DFT results

According to DFT-PBEsol, Mn3Ni2Si in Fd-3m (+0.5% biaxial strain in the (001) plane) has a V/N of 12.2 Å³/atom.
At the DFT-PBE level, Zn$_{4}$PbSe$_{5}$ in R3m shows a hole effective mass (harmonic mean over directions) of 0.434 m_e.
According to PET-OMat-S (machine-learned potential), ZrHfN in Cmmm (+2% uniaxial strain along [010]) has a strain energy per atom of 4.333 meV atom⁻¹ and a uniaxial stress (tension positive) of 4.401 GPa.
At the DFT-PBEsol level, MgZn2O3 in R3 shows a static k value of 8.3.
According to rSCAN, ordered Sn$_{0.25}$Si$_{0.25}$Ge$_{0.5}$ in P3m1 (+1% biaxial strain in the (0001) plane) has a theoretical E$_{g}$ of 0.00 eV.
At the DFT-PBEsol level, rock-salt InN in Fm-3m shows a B$_{0}$ of 180 GPa. In experiments on InN (Fm-3m), the bulk modulus is 163 GPa (rock-salt, high-pressure phase, zero-pressure value, energy-dispersive XRD).
At the DFT-PBE level, Na5AuO2S in P4/mmm (-0.8% biaxial strain in the (001) plane) shows a strain component in the direction normal to (001) of 0.377 %.
According to DFT-r2SCAN, scheelite-type KTcO4 in I41/a (at 12 GPa) (remark: without LO-TO splitting) has a highest optical phonon frequency at Γ of 985 cm-1.
According to DFT-r2SCAN, anatase HfO$_{2}$ (-0.5% biaxial strain in the (001) plane) has a theoretical E$_{g}$ of 5.12 eV. As measured, unstrained HfO2 (phase not stated) has a band gap of 5.68 eV.
At the DFT (LDA) level, Ge$_{2}$BiSb$_{3}$Te$_{8}$ in Cm (at 1.5 GPa) shows a V/N of 28.4 Å³/atom.
According to DFT (LDA), CuV2Se4 in Fd-3m (remark: not the ground state) has a formation enthalpy of -0.54 eV/atom.
At the PET-OMAD-S (machine-learned potential) level, ZrTa3Si4 in Pmm2 (at 4 GPa) shows a V/N of 15.8 Å³/atom.
At the SevenNet-l3i5 (machine-learned potential) level, ordered Sn$_{0.2}$Ge$_{0.8}$ in I$\bar{4}$m2 shows a lowest zone-centre optic mode frequency (negative when imaginary) of 37.96 cm-1.
According to DFT-PBE, W$_{3}$Nb in R$\bar{3}$m has a V/N of 16.9 Å³/atom.
At the DFT-PBEsol level, Al$_{2}$Mo in I4$_{1}$/amd shows a theoretical E$_{g}$ of 0.00 eV. Measurements on Al2Mo (phase not stated) find a band gap of 0 eV (metallic, no gap).
At the DFT-PBE level, RbOH in Cmcm (-2% biaxial strain in the (001) plane) (remark: doubtful) shows a hole effective mass (harmonic mean over directions) of 2.012 m_e.